Computed values

At the DFT (PBEsol) level, TiSiC$_2$ in P3m1 shows a lattice parameter along the a axis of 3.241 Å, a unit cell dimension c of 5.057 Å, a density of 3.609 g/cm³, an average nearest-neighbor distance ⟨d$_{NN}$⟩ of 1.913 Å, a min. Ti–1NN distance of 1.960 Å and a maximum first-shell bond length around titanium of 2.109 Å.
According to DFT (PBE), BaSr$_2$Al$_3$Ge$_3$H$_3$ in R3 (remark: doubtful: it includes the strain energy of another functional's geometry) has a mixing energy relative to BaAlGeH and SrAlGeH in the P3m1 structure of 3.086 meV per atom.